With r2SCAN+rVV10, we obtain for Ca3Ni [Cmcm, #63] a C11 of 49.7 GPa, a C12 of 21.2 GPa, a C13 of 20.7 GPa, a C22 of 37.0 GPa, a C23 of 13.8 GPa and a C33 of 41.2 GPa. With r2SCAN, we obtain for Ga5Al7 [C2/m, #12] a C44 of 14.0 GPa, a C55 of 10.6 GPa, a C66 of 22.9 GPa, a C15 of -1.9 GPa, a C25 of -0.8 GPa and a C35 of -4.2 GPa. Calculations on C22H17N [C2, #5] with r2SCAN+rVV10 yield a C44 of 4.1 GPa, a C55 of 7.3 GPa, a C66 of 2.3 GPa, a C15 of -2.1 GPa, a C25 of -0.4 GPa and a C35 of 0.0 GPa. With r2SCAN, we obtain for Ti4Rh5Pt4 [I4/m, #87] a C16 of -9.4 GPa. Calculations on MgPd4Pt2 [C2/m, #12] with r2SCAN yield a C11 of 274 GPa, a C12 of 164 GPa, a C13 of 118 GPa, a C22 of 235 GPa, a C23 of 154 GPa and a C33 of 264 GPa. Calculations on ordered CdSnSb1.5As0.5 [C2, #5] with r2SCAN+rVV10 yield a C44 of 27.7 GPa, a C55 of 18.6 GPa, a C66 of 29.2 GPa, a C15 of -7.3 GPa, a C25 of 0.5 GPa and a C35 of 7.2 GPa. Calculations on C34H32N4O8Zn2 [P-1, #2] with r2SCAN+rVV10 yield a C11 of 37.4 GPa, a C12 of 9.7 GPa, a C13 of 17.5 GPa, a C22 of 29.8 GPa, a C23 of 8.2 GPa and a C33 of 29.0 GPa. Calculations on Ti3Ta2Nb7 [Immm] with r2SCAN yield a C11 of 225 GPa, a C12 of 125 GPa, a C13 of 130 GPa, a C22 of 211 GPa, a C23 of 143 GPa and a C33 of 209 GPa. With r2SCAN+rVV10, we obtain for La6Ge2AsSe3 [C2/m, #12] a C46 of -8.7 GPa. With r2SCAN, we obtain for BaMg9Zn3 [C2/m, #12] a C44 of 39.9 GPa, a C55 of 18.0 GPa, a C66 of 25.2 GPa, a C15 of 0.1 GPa, a C25 of -7.1 GPa and a C35 of 5.7 GPa. With r2SCAN, we obtain for Pd4AgBi [C2/m, #12] a C46 of 0.0 GPa. With r2SCAN+U, we obtain for CaCr3O(PO4)3 [P2_1/m, #11] a C46 of 0.8 GPa. With r2SCAN+rVV10, we obtain for Y6ZnSb2 [P-62m, #189] a C11 of 116 GPa, a C12 of 40.5 GPa, a C13 of 43.3 GPa, a C33 of 86.7 GPa and a C44 of 46.2 GPa. With r2SCAN+rVV10, we obtain for C5H9NS2 [P-1, #2] a C44 of 5.0 GPa, a C55 of 8.0 GPa, a C66 of 6.1 GPa, a C14 of 0.0 GPa, a C15 of -3.9 GPa and a C16 of 1.5 GPa. Calculations on Rh3Pt7 [C2/m, #12] with r2SCAN yield a C11 of 371 GPa, a C12 of 201 GPa, a C13 of 148 GPa, a C22 of 338 GPa, a C23 of 202 GPa and a C33 of 376 GPa. With r2SCAN, we obtain for Sc3Cu4Si4 [Immm] a C44 of 85.4 GPa, a C55 of 82.4 GPa and a C66 of 108 GPa. Calculations on SrTi(PO4)2 [C2/c, #15] with r2SCAN yield a C46 of 10.4 GPa. With r2SCAN+rVV10, we obtain for MgS2O6F2 [P-3, #147] a C11 of 61.3 GPa, a C12 of -2.5 GPa, a C13 of 15.5 GPa, a C33 of 28.2 GPa, a C44 of 17.0 GPa and a C14 of -6.6 GPa. Calculations on YPd5S [P4/mmm, #123] with r2SCAN yield a C11 of 175 GPa, a C12 of 133 GPa, a C13 of 110 GPa, a C33 of 201 GPa, a C44 of 37.8 GPa and a C66 of 67.0 GPa. With r2SCAN, we obtain for Sc3Ir4Al [Pmmm] a C11 of 297 GPa, a C12 of 140 GPa, a C13 of 140 GPa, a C22 of 320 GPa, a C23 of 123 GPa and a C33 of 327 GPa. Calculations on CsLi2(OH)3 [P2_1/m, #11] with r2SCAN yield a C44 of 17.1 GPa, a C55 of 14.9 GPa, a C66 of 18.3 GPa, a C15 of 8.2 GPa, a C25 of -0.6 GPa and a C35 of -0.4 GPa. Calculations on FeAsO2Cl [P2_1/m, #11] with r2SCAN+U yield a C46 of -22.5 GPa. With r2SCAN+rVV10, we obtain for ZnBeTe2 [Pmc2_1, #26] a C11 of 100 GPa, a C12 of 37.3 GPa, a C13 of 25.0 GPa, a C22 of 104 GPa, a C23 of 26.3 GPa and a C33 of 123 GPa. Calculations on Ti4V2Al3C3 [C2/c, #15] with r2SCAN yield a C44 of 132 GPa, a C55 of 133 GPa, a C66 of 130 GPa, a C15 of -0.8 GPa, a C25 of -0.4 GPa and a C35 of 0.8 GPa.